Calculated properties

Task: estimate the r2SCAN+rVV10 result for the calcium lead selenide Ca2PbSe3 in Immm.
Answer: effective mass of electrons 0.22 m₀

Q: What does r2SCAN give for LiSr3BiO6 in C2/c?
A: The effective mass of electrons is 0.54 m₀.

Q: What does r2SCAN give for SrScO(AsO4) in C2/c?
A: The effective mass of electrons is 0.53 m₀.

Task: estimate the r2SCAN result for Li2PbPuS4 in P2/m.
Answer: effective mass of electrons 7.20 m₀

Q: What does r2SCAN give for AgTiVO5 in C2/c?
A: The effective mass of electrons is 1.10 m₀.

Q: What does r2SCAN give for Rb2LiBrF6 in Pmmn?
A: The effective mass of electrons is 1.80 m₀.

Q: What does r2SCAN+rVV10 give for GaPH4Cl4 in I41/a?
A: The effective mass of electrons is 0.58 m₀.

Q: What does r2SCAN give for Na2CuPd2O6 in C2/m?
A: The effective mass of electrons is 1.80 m₀.